First-principles data

At the r2SCAN+rVV10 level, a surface Cu atom (bonded to H and 9 Cu; level with the adsorbate-free surface's top heavy atom; one of 2 alike) beside reacted AlH3(NMe3) (split into C3H11AlN (on Cu) and H (on Cu)) on bare Cu(111) (coverage 1.14 per nm²) (remark: other products may be lower) shows a d(Cu–H) of 1.78 Å, a minimum bond distance r_min(Cu–Cu) of 2.48 Å and a longest Cu-Cu bond distance of 2.59 Å.